1. PdAl2S4 (I4/m): r²SCAN+rVV10 average volume per atom 20.2 Å³/atom